{"compound": "ZnAl", "space_group": "P4/mmm", "system": "Cd dopant on a Zn site, 1 in 16", "method": "DFT (r2SCAN)", "substitution energy [eV]": 0.5}